W(NtBu)2(NMe2)2 adsorbed on fluorinated monoclinic HfO2(-111), with 18.3 F per nm², coverage 0.57 per nm², intact by r2SCAN+rVV10 (remark: not checked against measurements; the surface is metastable, as it has a lower form; a bond of the surface opens) => E_slab+ads − E_slab − E_ads,free -1.28 eV
adsorbed SiH4 on Ge(111):H with every surface Ge site bearing one H, coverage 0.80 per nm², intact by RPBE-D3//r2SCAN+rVV10 (remark: not checked against measurements) => E_slab+ads − E_slab − E_ads,free -0.14 eV
MoO2Br2 on Si-terminated tetragonal MoSi2(112) with 12.1 preadsorbed O atoms per nm², 1.24 nm² cell by RPBE//rev-vdW-DF2 (remark: the same calculation in rev-vdW-DF2 missed its lab check on clean surfaces; the surface itself rearranges; the layer rearranges into a higher form than its reference, and a lower one may exist; it may split as it lands; the layer has a lower arrangement that the search missed; may include a further rebuilding of the surface) => chemisorption or physisorption energy (negative if bound) -0.66 eV
CF4 adsorbed on amorphous Al2O3 with 7.2 OH per nm², coverage 0.90 per nm², intact by rev-vdW-DF2//r2SCAN+rVV10 (remark: not checked against measurements; one small patch, and a learned potential made the glass; the surface is metastable, as it has a lower form; a bond of the surface opens) => E_slab+ads − E_slab − E_ads,free -0.26 eV